When GeTi2O6 in C2 is calculated with PBEsol (remark: doubtful), the ρ is 2.852 g cm⁻³, the b lattice parameter is 5.595 Å, the cell length c is 5.951 Å and the interaxial angle β in the conventional cell is 92.35 °. When K2WCl6 in Fm-3m ((001)-plane biaxial strain: +0.5%) is calculated with r2SCAN, the ρ is 3.364 g cm⁻³, the mean nearest-neighbor separation is 2.610 Å, the minimum distance from Cl to its nearest neighbors is 2.366 Å, the longest Cl bond length in the first coordination shell is 2.371 Å and the out-of-plane strain normal to (001) is -0.590 %.